We ran r2SCAN on NTaTi [P4/nmm] and found that its heat of formation is -1.25 eV per atom.